DFT results

Ga3AlN2P2 (P3m1) by r²SCAN+rVV10 (remark: doubtful: it includes the strain energy of another functional's geometry) → formation energy -0.49 eV per atom
Ti3Al (No. 59) by DFT (LDA) → formation energy -0.27 eV per atom [experiment: Ti3Al (P63/mmc): formation enthalpy = -23.5 kcal/mol (298 K)]
Rb2YBiTe4 (No. 10) by vdW-DF-C09 → formation energy -1.09 eV per atom
Mo3Ru (No. 10) by DFT-PBEsol → formation energy 0.12 eV per atom